NbMoCr2N2 (P4mm) by DFT (r2SCAN) → cell length a 2.982 angstrom, c-axis lattice parameter 7.306 angstrom
ordered Bi₂Te₁.₅S₁.₅ (Pmn2₁) by HSE06+D3 → average distance from Te to its 3 nearest neighbors 3.057 angstrom
MnFe₄Ni₁₅ (P4/mmm), iron-site molybdenum (site 1 of 2), Mo doping level: 12.5% by DFT (r2SCAN) → cell length a 3.530 angstrom, c-axis lattice parameter 17.67 angstrom, doped-site bond distance d_avg, averaged over the 12 nearest neighbours 2.513 angstrom, ΔV/V (per-atom volumes) 0.927 %
ScNi₃B₂ (Imma), neutral nickel vacancy (4-fold site), 36-atom supercell by DFT-PBEsol → mean density of states in a window of roughly ±0.4 eV centred on EF 0.531 states/eV per atom